The recoil ejection of SiBr from the surface of bare p(2×2) buckled-dimer (100) surface of silicon modified by adding 3.4 HBr per square nanometer (1.18 nm² cell, 0 K, initial velocity along the outward normal given to the whole SiBr unit, which is anchored by 3 Si-Si bonds and whose Si sits 2.07 Å below the top atom) was studied in r2SCAN, where its pre-kick average length of its Si-Si surface bonds equals 2.37 Å, its d(Si-Br) within the group, prior to the kick equals 2.24 Å and its initial net Bader charge of the group equals -0.15 e.